When interstitial C near the interface of SiO2 on the polar faces of 4H-SiC (model 3) (3.6 Å into the 4H-SiC from interface 2, the C face, (000-1), of 4H-SiC against SiO2, bonded to 1 C + 3 Si at charge +2, bonded to 1 C + 3 Si at charge -2) is calculated with HSE06 (remark: one site in one model; this method missed its lab check; includes rebonding), the vertical level above valence band of 4H-SiC (charge +1 to 0) is 2.22 eV, the relaxation energy after the vertical transition (charge +1 to 0) is 0.71 eV, the vertical level above valence band of 4H-SiC (charge 0 to +1) is 0.71 eV, the relaxation energy after the vertical transition (charge 0 to +1) is 0.80 eV and the mass-weighted displacement ΔQ between the charge states (+1/0) is 3.0 amu^½ Å.
When a titanium atom occupying a magnesium lattice site neighboring a boron atom occupying a magnesium lattice site in MgO (#225) (charge 0, spin 3/2, about C1 symmetry, nucleus: O with 1 B at 1.54 Å and 5 Mg at 2.08 to 2.37 Å, 3.49 Å from the atom with the most spin) is calculated with HSE06 (remark: a state with opposed spins is lower; the ground state is unsure), the principal ¹⁷O hyperfine value (smallest in size) is -19.7 MHz, the principal ¹⁷O hyperfine value (middle in size) is -19.9 MHz, the principal ¹⁷O hyperfine value (largest in size) is -25.7 MHz and the core-polarization part of the isotropic ¹⁷O hyperfine coupling is 0.93 MHz.
When a phosphorus atom occupying a silicon lattice site neighboring a germanium atom occupying a silicon lattice site in β-Si₃N₄ (charge 0, spin 1/2, about C1 symmetry, nucleus: N with 2 Si at 1.66 to 1.69 Å and 1 Ge at 1.88 Å, 1.88 Å from the atom with the most spin) is calculated with HSE06 (remark: this charge is never the stable one), the net p spin on the atom (in its PAW sphere) is 0.083 electrons.
When a tantalum atom occupying an indium lattice site in ordered In₀.₂₅Al₀.₇₅P (#215) (alloy with an ordered atomic arrangement) is calculated with HSE06 (remark: spin-orbit coupling matters here, and is left out; less sure for a partly filled d or f shell; the host's gap may be too narrow), the transition level above valence band (+2/+1) is 0.64 eV, the transition level below conduction band (+2/+1) is 1.77 eV, the transition level above valence band (+1/0) is 1.25 eV and the transition level below conduction band (+1/0) is 1.15 eV.